{"compound": "tetragonal Y4ScS5", "space_group": "I4/mmm, #139", "system": "V_{S}⁰ (next to 6 Y), 50 atoms per supercell", "method": "DFT (LDA)", "density of states within about 0.4 eV of the Fermi level [states/eV per atom]": 0.487}
{"compound": "L12 TiPd3", "space_group": "Pm-3m, #221", "system": "Na_{Ti}, site fraction 1/8", "method": "DFT (r2SCAN)", "remark": "doubtful", "density of states within about 0.4 eV of the Fermi level [states/eV per atom]": 0.344}
{"compound": "orthorhombic WMoSiGe3", "space_group": "Amm2, #38", "system": "Zn_{Ge} (next to 2 Ge, 3 Mo, 3 Si and 2 W), site fraction 1/18", "method": "DFT (r2SCAN)", "density of states within about 0.4 eV of the Fermi level [states/eV per atom]": 0.248}
{"compound": "Au3In4Sn2", "space_group": "P-3m1", "system": "Al substituting for Sn, 1 in 8", "method": "HSEsol", "density of states within about 0.4 eV of the Fermi level [states/eV per atom]": 0.277}
{"compound": "hexagonal TiCoSn", "space_group": "P63/mmc, #194", "system": "V_{Co}⁰, 36 atoms per supercell", "method": "DFT (PBEsol)", "density of states within about 0.4 eV of the Fermi level [states/eV per atom]": 0.885}
{"compound": "tetragonal La4Al3O10", "space_group": "I4/mmm, #139", "method": "hybrid DFT (HSE06)", "density of states within about 0.4 eV of the Fermi level [states/eV per atom]": 0.103}
{"compound": "Ga2Al4N5As", "space_group": "Cm", "system": "O substituting for N (site 2 of 5), 1 in 10", "method": "DFT (r2SCAN)", "density of states within about 0.4 eV of the Fermi level [states/eV per atom]": 0.094}
{"compound": "orthorhombic YFeIn5", "space_group": "Pmmm, #47", "system": "Zr_{Y}, site fraction 1/4", "method": "TASK", "density of states within about 0.4 eV of the Fermi level [states/eV per atom]": 0.342, "net spin moment of the cell [μB]": 0.001, "largest spin moment on one atom [μB]": 2.661}
{"compound": "tetragonal Ru4Al3B2", "space_group": "P4/mmm, #123", "system": "V_{Al}⁰ (next to 2 Al, 4 B and 8 Ru), 36 atoms per supercell", "method": "BEEF-vdW", "density of states within about 0.4 eV of the Fermi level [states/eV per atom]": 0.431}
{"compound": "Hf2ZrAl", "space_group": "P4/mmm", "system": "neutral Zr vacancy, 32-atom cell", "method": "DFT (PBEsol)", "density of states within about 0.4 eV of the Fermi level [states/eV per atom]": 0.817}
{"compound": "orthorhombic TaW3Mo4", "space_group": "Pmmm, #47", "system": "Re_{Mo} (next to 8 W), site fraction 1/16", "method": "hybrid DFT (HSE06)", "density of states within about 0.4 eV of the Fermi level [states/eV per atom]": 0.358}
{"compound": "Nb4Cr4CN3", "space_group": "Amm2", "system": "neutral O interstitial, 24-atom cell", "method": "DFT (PBEsol)", "density of states within about 0.4 eV of the Fermi level [states/eV per atom]": 0.390}
{"compound": "full-Heusler Co2FeAl", "system": "Ge_{Fe}, site fraction 1/8", "method": "DFT (PBEsol)", "density of states within about 0.4 eV of the Fermi level [states/eV per atom]": 0.460, "spin polarisation near the Fermi level [%]": -0.37, "net spin moment of the cell [μB]": 35.81, "largest spin moment on one atom [μB]": 2.763}
{"compound": "monoclinic ordered MoP0.75As1.25", "space_group": "Cm, #8", "system": "V_{As}⁰ (site 5 of 5), 36 atoms per supercell", "method": "DFT (r2SCAN)", "density of states within about 0.4 eV of the Fermi level [states/eV per atom]": 0.400}
{"compound": "L12 Pt3Ag", "space_group": "Pm-3m, #221", "system": "Ga_{Pt}, 8.33% Ga substitution", "method": "DFT (PBEsol)", "density of states within about 0.4 eV of the Fermi level [states/eV per atom]": 0.808}
{"compound": "rhombohedral Au5In5Sn2Bi3", "space_group": "R3m, #160", "method": "DFT (PBEsol)", "density of states within about 0.4 eV of the Fermi level [states/eV per atom]": 0.420, "shear modulus (Hill average) [GPa]": 9.68, "Young's modulus (Hill average) [GPa]": 27.80, "elastic constant C11 [GPa]": 85.59, "elastic constant C12 [GPa]": 60.97, "elastic constant C13 [GPa]": 68.61}